Computed values

| crystal | system | method | remark | ΔE_B(Ga 1s, initial state) with respect to the pristine-film Ga average [eV] | Ga 1s binding energy shift in the initial-state approximation, relative to the same atom without the defect [eV] |
|---|---|---|---|---|---|
| amorphous InGaZnO4 of low density (5.53 g/cm³) | Ga atom (bonded to 5 O; 3.25 Å from the defect) at interstitial H (charge -1; as H on metal; nearest metals Zn at 1.6 Å, Zn at 2.0 Å, Zn at 2.6 Å, Ga at 3.1 Å and Ga at 3.2 Å) | r2SCAN | not checked against measurements; a learned potential made the glass; usually not the lowest form at this charge; without the cell's charged background, about 0.2 eV higher per unit of positive charge; with the core hole its sign may differ | -0.62 | 0.02 |